DFT results

compound & symmetry & case & method & remark & result \\
\hline
LaY3Zr4O14 & R-3m & - & DFT (PBEsol) & doubtful & hole mass (harmonic mean over directions) 0.877 m_e \\
Nb5Cr4Fe & P4/mmm & - & PET-OMat-S (machine-learned potential) & - & shear modulus (Hill average) 49.82 GPa; Young's modulus (Hill average) 137.6 GPa; elastic constant C11 310.6 GPa; elastic constant C12 133.8 GPa; elastic constant C13 129.4 GPa; elastic constant C33 322.4 GPa \\
Ta5W4Zn & P4/mmm & - & hybrid DFT (HSE06) & doubtful: it includes the strain energy of another functional's geometry & formation energy -0.07 eV/atom \\
Ta3NbV & C2/m & - & DFT (r2SCAN) & - & shortest distance between two atoms 2.634 Å \\
KNaZnSe2(001) slab & C2/c & d_slab = 10.8 Å & DFT-LDA & - & electron affinity 2.65 eV \\
MnCuGa & - & (11-20) thin film, ~8 Å thick & DFT (PBEsol) & - & work function 4.65 eV \\
ordered In0.5Ga0.5P(010) slab & Cm & d_slab = 10.0 Å & hybrid DFT (HSE06) & - & electron affinity 3.99 eV \\
SrAgVO4 & P2_1/m & neutral vacancy on the Sr sublattice (v_{Sr}), 28 atoms/cell & hybrid DFT (HSE06) & - & calculated widest gap near the Fermi level 2.727 eV; calculated gap between filled and empty levels 0.935 eV; net spin moment of the cell 0.000 μB; largest spin moment on one atom 0.478 μB \\
In6Ga2Bi & C2/m & - & WC & doubtful: it includes the strain energy of another functional's geometry & formation energy 0.03 eV/atom \\
RbK2Bi & P-6m2 & Sr-for-K substitution (Sr_{K}) (next to 3 Bi and 6 K), substituted fraction x = 1/12 & r2SCAN+D3(BJ) & - & substitution energy -0.23 eV \\
Sc3Rh4Cu(10-10) slab & R-3m & d_slab = 3.8 Å & DFT (PBEsol) & - & density of states within about 0.2 eV of the Fermi level 0.653 states/eV per atom \\
In2Ga4PAs5 & Cm & Pb-for-In substitution (Pb_{In}) (next to 2 As and 2 P), substituted fraction x = 1/6 & DFT (PBEsol) & - & substitution energy 1.35 eV \\
ordered AlP0.6Sb0.4(100) slab & Imm2 & d_slab = 4.1 Å & PET-OMAD-S (machine-learned potential) & - & surface energy 0.66 J/m2 \\
YPtAs & P6_3/mmc & Hf-for-Y substitution (Hf_{Y}) (site 1 of 2), substituted fraction x = 1/12 & DFT (PBEsol) & doubtful & substitution energy 1.67 eV \\
ZnPS3 & P-1 & freestanding sheet, layer count 2 & HISS & doubtful & hole mass (harmonic mean over directions) 0.641 m_e \\
Co2NiAg & I4/mmm & - & vdW-DF-C09 & - & density of states within about 0.4 eV of the Fermi level 1.332 states/eV per atom; spin polarisation near the Fermi level -74.15 %; largest spin moment on one atom 1.696 μB \\